DFT results

GB diffusion of Fe in the Σ5 (310)[001] symmetric tilt GB of fcc Cu by RPBE (remark: the same calculation in r2SCAN missed its lab check) => segregation energy from the energetically most favorable site in bulk copper (negative if exothermic) -0.11 eV